Simulation summary

Compound & Symmetry & Case & Theory & Substitutional energy [eV] \\
\hline
Ti3Co3Ge2Si & P3 & Ga substituting for Ge (next to 6 Co and 3 Ti), 1 in 6 & r2SCAN & 0.41 \\